Task: estimate the r2SCAN meta-GGA result for a Sc-on-Y substitution (ScY) in RhYSb (space group F-43m) (1 out of 8).
Answer: energy of substitution 0.08 eV

Q: What does r2SCAN meta-GGA give for an Al-on-In substitution (AlIn) in Hf₄In₂ScN₇ (space group C2/m) (1 out of 4)?
A: The energy of substitution is -2.43 eV.

Task: estimate the PET-OMat-S (machine-learned potential) result for a Cu-on-Pd substitution (CuPd) (5-fold site) in Sn₂Pd₄Mg (space group R-3m) (1 out of 16).
Answer: energy of substitution 0.96 eV

Task: estimate the PET-OMat-S (machine-learned potential) result for Cu substituting for Pd (11-fold site) in Ca2Pd6Ga (space group C2/m) (1 in 24).
Answer: energy of substitution 0.43 eV

Q: What does DFT (PBEsol) give for an Al-on-Ga substitution (Al_Ga) in GaNiV₄C₂ (space group P-6m2) (1 out of 4)?
A: The energy of substitution is 0.08 eV.

Task: estimate the HSE06 hybrid DFT result for a Ni-on-Al substitution (NiAl) (13-fold site) in Al₁₆Ir₇Ti₆ (space group Fm-3m) (1 out of 16).
Answer: energy of substitution 1.62 eV

Q: What does r2SCAN meta-GGA give for a Hf-on-Sc substitution (HfSc) in BiScO₄ (space group Cmmm) (1 out of 4) (remark: doubtful)?
A: The energy of substitution is -1.26 eV.

Task: estimate the r2SCAN+rVV10 result for a W-on-Sn substitution (WSn) in stannite AZTS (1 out of 4) (remark: doubtful: it includes the strain energy of another functional's geometry).
Answer: energy of substitution 1.23 eV

Q: What does DFT (PBEsol) give for a Sb-on-Sn substitution (SbSn) in GeSi₅C₅Sn (space group Pm) (1 out of 4)?
A: The energy of substitution is 1.08 eV.

Task: estimate the r2SCAN+rVV10 result for an Al-on-Mg substitution (AlMg) in NiMgP (space group P4/nmm) (1 out of 16).
Answer: energy of substitution 0.57 eV

Task: estimate the HSE06 hybrid DFT result for a Co-on-Ni substitution (CoNi) (5-fold site) in ZnNi₃La₂Si₄ (space group C222) (1 out of 9) (remark: doubtful: it includes the strain energy of another functional's geometry).
Answer: energy of substitution 0.88 eV

Q: What does TM give for a Pd-on-Cu substitution (PdCu) in chalcopyrite copper aluminum selenide (1 out of 16) (remark: doubtful: it includes the strain energy of another functional's geometry)?
A: The energy of substitution is 0.97 eV.

Q: What does OFR2 give for an In-on-Cr substitution (InCr) in C15 Cr₂Nb (1 out of 16)?
A: The energy of substitution is 1.02 eV.

Q: What does HSE06 hybrid DFT give for a Sn-on-Ge substitution (SnGe) in GeSi₇ (space group Pmn2₁) (1 out of 4)?
A: The energy of substitution is 0.57 eV.

Task: estimate the rVV10 result for a Se-on-Br substitution (SeBr) in TlBr₂I (space group C2/m) (1 out of 16).
Answer: energy of substitution 1.76 eV

Q: What does HSE06 hybrid DFT give for an Al-on-O substitution (AlO) (site 2 of 2) in Ni₄SrO₈ (space group R-3m) (1 out of 16) (remark: doubtful: it includes the strain energy of another functional's geometry)?
A: The energy of substitution is -5.55 eV.